Calculated properties

formula; symmetry; system; functional; workfunction [eV]
Ag2Al; P4/nmm, tetragonal; (1 0 0) facet, 5.7 Å film; r2SCAN+SOC; 4.43